| crystal | space group | system | theory | remark | E_surf [J/m2] | observed |
|---|---|---|---|---|---|---|
| Bi3Nb12WO36 | P1 | (10-1) surface | r²SCAN | - | 1.18 | - |
| Tb2Ni2Al intermetallic | Cmmm | (131)-oriented surface, spin-restricted | r²SCAN | - | 1.38 | - |
| zirconium telluride (Zr5Te) | C2/m | (201)-oriented surface | r²SCAN | - | 1.29 | - |
| Ta3Sn intermetallic | Pm-3n | (310)-oriented surface | r²SCAN | - | 2.22 | - |
| Nb(111) surface | Pm-3n | - | r²SCAN | - | 2.34 | Nb (Im-3m): mean surface energy 2.1 J/m² (high temperature, printed temperature unit doubtful) |
| SnHgCuAgSe4(101) surface | I-4 | - | r²SCAN | - | 0.30 | - |
| thallium holmium telluride (Tl9HoTe6) | I4/m | (103)-oriented surface | r2SCAN+rVV10 | perhaps lowered by a distortion | 0.36 | - |
| zinc tin nitride (ZnSnN2) | Pmc2_1 | (010)-oriented surface | r²SCAN | - | 0.99 | - |
| Sc4Se5S | C2/m | (201) surface | r2SCAN+rVV10 | - | 0.63 | - |
| Ni13Zn3 | Amm2 | (100) surface | r²SCAN | - | 2.14 | - |
| yttrium selenide (YSe2) | Immm | (011)-oriented surface | r2SCAN+rVV10 | - | 0.45 | - |
| 9R perovskite BaSiO3(01-12) surface | - | - | r²SCAN | - | 0.48 | - |